First-principles data

MgO6SnY2 (R3), Sn-119 Moessbauer spectrometry | r2SCAN | isomer shift at Sn nuclei (CaSnO3 or SnO2 standard) 0.14 mm/s | Mössbauer quadrupole splitting of tin -0.14 mm/s | tin electric field gradient (V_zz) 1.71 ×10²¹ V/m² | η of the EFG at Sn 0.00
LiO4RuSn (Imma), Sn-119 Moessbauer spectrometry | r2SCAN | isomer shift at Sn nuclei (CaSnO3 or SnO2 standard) 0.55 mm/s | Mössbauer quadrupole splitting of tin 0.76 mm/s | tin electric field gradient (V_zz) -8.30 ×10²¹ V/m² | η of the EFG at Sn 0.80
Br7KSn2Tl2 (Imm2), Sn-119 Moessbauer spectrometry | r²SCAN+rVV10 | isomer shift at Sn nuclei (CaSnO3 or SnO2 standard) 3.77 mm/s | Mössbauer quadrupole splitting of tin 0.73 mm/s | tin electric field gradient (V_zz) -8.26 ×10²¹ V/m² | η of the EFG at Sn 0.63
GaMg14Sn (Amm2), Sn-119 Moessbauer spectrometry | r2SCAN | isomer shift at Sn nuclei (CaSnO3 or SnO2 standard) 2.27 mm/s
Ga4O7Sn (Pmn21), Sn-119 Moessbauer spectrometry | r2SCAN | isomer shift at Sn nuclei (CaSnO3 or SnO2 standard) 3.34 mm/s | Mössbauer quadrupole splitting of tin 1.64 mm/s | tin electric field gradient (V_zz) -19.8 ×10²¹ V/m² | η of the EFG at Sn 0.03
Nb3Sn2Ti3 (R32), Sn-119 Moessbauer spectrometry | r2SCAN | isomer shift at Sn nuclei (CaSnO3 or SnO2 standard) 1.45 mm/s | Mössbauer quadrupole splitting of tin -0.01 mm/s | tin electric field gradient (V_zz) 0.158 ×10²¹ V/m² | η of the EFG at Sn 0.00
In3Se6Sn (P21/m), Sn-119 Moessbauer spectrometry | r²SCAN+rVV10 | isomer shift at Sn nuclei (CaSnO3 or SnO2 standard) 2.67 mm/s | Mössbauer quadrupole splitting of tin -0.16 mm/s | tin electric field gradient (V_zz) 1.93 ×10²¹ V/m² | η of the EFG at Sn 0.29
Na4Li2SnO5 (I4mm), 119Sn Mössbauer spectrum | r2SCAN | isomer shift at Sn nuclei (CaSnO3 or SnO2 standard) 0.48 mm/s | Mössbauer quadrupole splitting of tin -0.15 mm/s | tin electric field gradient (V_zz) 1.86 ×10²¹ V/m² | η of the EFG at Sn 0.00
AgAu6Sn2 (C2/m), 119Sn Mössbauer spectrum | r2SCAN | isomer shift at Sn nuclei (CaSnO3 or SnO2 standard) 2.50 mm/s | Mössbauer quadrupole splitting of tin -1.03 mm/s | tin electric field gradient (V_zz) 12.1 ×10²¹ V/m² | η of the EFG at Sn 0.37
Cs2O13P4Sn (P-1), Sn-119 Moessbauer spectrometry | r2SCAN | isomer shift at Sn nuclei (CaSnO3 or SnO2 standard) -0.19 mm/s | Mössbauer quadrupole splitting of tin -0.42 mm/s | tin electric field gradient (V_zz) 4.99 ×10²¹ V/m² | η of the EFG at Sn 0.39
Ag4MgSn (Cmmm), Sn-119 Moessbauer spectrometry | r2SCAN | isomer shift at Sn nuclei (CaSnO3 or SnO2 standard) 2.00 mm/s | Mössbauer quadrupole splitting of tin -0.59 mm/s | tin electric field gradient (V_zz) 7.14 ×10²¹ V/m² | η of the EFG at Sn 0.02
Al3Sn2Y3 (Cmcm), Sn-119 Moessbauer spectrometry | r2SCAN | isomer shift at Sn nuclei (CaSnO3 or SnO2 standard) 1.76 mm/s | Mössbauer quadrupole splitting of tin -0.66 mm/s | tin electric field gradient (V_zz) 7.83 ×10²¹ V/m² | η of the EFG at Sn 0.26
CuS7SnY3 (P63), Sn-119 Moessbauer spectrometry | r2SCAN | isomer shift at Sn nuclei (CaSnO3 or SnO2 standard) 1.37 mm/s | Mössbauer quadrupole splitting of tin 0.27 mm/s | tin electric field gradient (V_zz) -3.27 ×10²¹ V/m² | η of the EFG at Sn 0.00
AsBa2PSn (P21/m), Sn-119 Moessbauer spectrometry | r²SCAN+rVV10 | isomer shift at Sn nuclei (CaSnO3 or SnO2 standard) 2.30 mm/s | Mössbauer quadrupole splitting of tin 1.26 mm/s | tin electric field gradient (V_zz) -14.8 ×10²¹ V/m² | η of the EFG at Sn 0.40
Ag2F8HgSn (P2/m), Sn-119 Moessbauer spectrometry | r2SCAN | isomer shift at Sn nuclei (CaSnO3 or SnO2 standard) -0.22 mm/s | Mössbauer quadrupole splitting of tin -0.34 mm/s | tin electric field gradient (V_zz) 4.13 ×10²¹ V/m² | η of the EFG at Sn 0.13
PdIn2Sn2 (I41/amd), 119Sn Mössbauer spectrum | r2SCAN | isomer shift at Sn nuclei (CaSnO3 or SnO2 standard) 2.54 mm/s | Mössbauer quadrupole splitting of tin -0.61 mm/s | tin electric field gradient (V_zz) 7.37 ×10²¹ V/m² | η of the EFG at Sn 0.16
CuPd2Sn (Pmmn), Sn-119 Moessbauer spectrometry | r2SCAN | isomer shift at Sn nuclei (CaSnO3 or SnO2 standard) 1.41 mm/s | Mössbauer quadrupole splitting of tin -0.29 mm/s | tin electric field gradient (V_zz) 3.45 ×10²¹ V/m² | η of the EFG at Sn 0.02
Sc3Sn (Pm-3m), Sn-119 Moessbauer spectrometry | r2SCAN | isomer shift at Sn nuclei (CaSnO3 or SnO2 standard) 1.57 mm/s | Mössbauer quadrupole splitting of tin 0.00 mm/s
GaIr2LaSn (P4/nmm), Sn-119 Moessbauer spectrometry | r2SCAN | isomer shift at Sn nuclei (CaSnO3 or SnO2 standard) 1.51 mm/s | Mössbauer quadrupole splitting of tin 0.47 mm/s | tin electric field gradient (V_zz) -5.69 ×10²¹ V/m² | η of the EFG at Sn 0.00
Br6KScSn (P-31c), Sn-119 Moessbauer spectrometry | r²SCAN+rVV10 | isomer shift at Sn nuclei (CaSnO3 or SnO2 standard) 4.21 mm/s | Mössbauer quadrupole splitting of tin -0.12 mm/s | tin electric field gradient (V_zz) 1.40 ×10²¹ V/m² | η of the EFG at Sn 0.00
Cl8NaSn2V (P2/m), Sn-119 Moessbauer spectrometry | r²SCAN+rVV10 | isomer shift at Sn nuclei (CaSnO3 or SnO2 standard) 4.14 mm/s | Mössbauer quadrupole splitting of tin 0.46 mm/s | tin electric field gradient (V_zz) -5.53 ×10²¹ V/m² | η of the EFG at Sn 0.08
RhSnY4 (C2/c), Sn-119 Moessbauer spectrometry | r2SCAN | isomer shift at Sn nuclei (CaSnO3 or SnO2 standard) 1.80 mm/s | Mössbauer quadrupole splitting of tin -1.16 mm/s | tin electric field gradient (V_zz) 14.0 ×10²¹ V/m² | η of the EFG at Sn 0.12
SrCa2SnO (P4/mmm), 119Sn Mössbauer spectrum | r2SCAN | isomer shift at Sn nuclei (CaSnO3 or SnO2 standard) 1.69 mm/s | Mössbauer quadrupole splitting of tin -0.51 mm/s | tin electric field gradient (V_zz) 6.12 ×10²¹ V/m² | η of the EFG at Sn 0.00
GeSnTe2Y4 (I-4m2), Sn-119 Moessbauer spectrometry | r²SCAN+rVV10 | isomer shift at Sn nuclei (CaSnO3 or SnO2 standard) 1.89 mm/s | Mössbauer quadrupole splitting of tin 0.26 mm/s | tin electric field gradient (V_zz) -3.16 ×10²¹ V/m² | η of the EFG at Sn 0.00
Si2SnZr5 (I4/mcm), Sn-119 Moessbauer spectrometry | r2SCAN | isomer shift at Sn nuclei (CaSnO3 or SnO2 standard) 1.63 mm/s | Mössbauer quadrupole splitting of tin -0.32 mm/s | tin electric field gradient (V_zz) 3.89 ×10²¹ V/m² | η of the EFG at Sn 0.00
Br8SnTl6 (R-3), Sn-119 Moessbauer spectrometry | r²SCAN+rVV10 | isomer shift at Sn nuclei (CaSnO3 or SnO2 standard) 4.18 mm/s | Mössbauer quadrupole splitting of tin -0.07 mm/s | tin electric field gradient (V_zz) 0.83 ×10²¹ V/m² | η of the EFG at Sn 0.00
Ir2SnGe (P21/c), 119Sn Mössbauer spectrum | r2SCAN | isomer shift at Sn nuclei (CaSnO3 or SnO2 standard) 1.53 mm/s | Mössbauer quadrupole splitting of tin -0.88 mm/s | tin electric field gradient (V_zz) 9.36 ×10²¹ V/m² | η of the EFG at Sn 0.94
tin monoxide (SnO) (Pbcm), Sn-119 Moessbauer spectrometry | r²SCAN+rVV10 | isomer shift at Sn nuclei (CaSnO3 or SnO2 standard) 2.86 mm/s | Mössbauer quadrupole splitting of tin 2.13 mm/s | tin electric field gradient (V_zz) -25.6 ×10²¹ V/m² | η of the EFG at Sn 0.20
AlPd4SnY2 (P-3m1), Sn-119 Moessbauer spectrometry | r2SCAN | isomer shift at Sn nuclei (CaSnO3 or SnO2 standard) 1.61 mm/s | Mössbauer quadrupole splitting of tin -1.16 mm/s | tin electric field gradient (V_zz) 14.0 ×10²¹ V/m² | η of the EFG at Sn 0.00
Au2PtSn6 (P-31m), Sn-119 Moessbauer spectrometry | r2SCAN | isomer shift at Sn nuclei (CaSnO3 or SnO2 standard) 2.30 mm/s | Mössbauer quadrupole splitting of tin 0.92 mm/s | tin electric field gradient (V_zz) -10.8 ×10²¹ V/m² | η of the EFG at Sn 0.46
K3Se3Sn (P21/c), Sn-119 Moessbauer spectrometry | r²SCAN+rVV10 | isomer shift at Sn nuclei (CaSnO3 or SnO2 standard) 1.66 mm/s | Mössbauer quadrupole splitting of tin 0.44 mm/s | tin electric field gradient (V_zz) -5.28 ×10²¹ V/m² | η of the EFG at Sn 0.17
AgGa2Sn (C2/c), Sn-119 Moessbauer spectrometry | r2SCAN | isomer shift at Sn nuclei (CaSnO3 or SnO2 standard) 2.67 mm/s | Mössbauer quadrupole splitting of tin -0.71 mm/s | tin electric field gradient (V_zz) 8.48 ×10²¹ V/m² | η of the EFG at Sn 0.18